1. surface reaction iPr-amd(ads) + H2O2(ads) → HiPr-amd(ads) + OOH(ads) on Cu(111), HiPr-amd: N,N'-diisopropylacetamidine, iPr-amd: N,N'-diisopropylacetamidinate: rev-vdW-DF2 O-H distance in the transition state (breaking bond) 1.24 Å, N-H distance in the transition state (forming bond) 1.29 Å, magnitude of the transition state's imaginary frequency (rigid slab) 795 cm-1, net Bader charge on the adsorbate in the transition state -0.53 e, zero-point correction to the forward barrier -0.09 eV
2. formation of acac_ads and H_ads from Hacac_ads on the Mo(321) slab, Hacac: acetylacetone (enol), acac: acetylacetonate: rev-vdW-DF2 O-H distance in the transition state (breaking bond) 1.32 Å, magnitude of the transition state's imaginary frequency (rigid slab) 1391 cm-1, net Bader charge on the adsorbate in the transition state -1.19 e, zero-point correction to the forward barrier -0.19 eV
3. the reaction Me-amd* + H2O* → HMe-amd* + OH* on Ru(10-11), HMe-amd: N,N'-dimethylacetamidine, Me-amd: N,N'-dimethylacetamidinate: rev-vdW-DF2 O-H distance in the transition state (breaking bond) 1.03 Å, N-H distance in the transition state (forming bond) 1.71 Å, magnitude of the transition state's imaginary frequency (rigid slab) 162 cm-1, net Bader charge on the adsorbate in the transition state -0.70 e, zero-point correction to the forward barrier -0.02 eV
4. reaction OH* → H* + O* on Si-terminated tetragonal MoSi2(112) precovered with 14.5 O per nm², 1.24 nm² cell: rev-vdW-DF2 (remark: the layer has a lower arrangement that the search missed; the surface itself rearranges; counts from the reactant's rearranged layer; the top may be too high, as its layer is in a higher form than the reactant's; may include a further rebuilding of the surface) O-H distance in the transition state (breaking bond) 1.29 Å, magnitude of the transition state's imaginary frequency (rigid slab) 1377 cm-1, net Bader charge on the adsorbate in the transition state -1.22 e, zero-point correction to the forward barrier -0.16 eV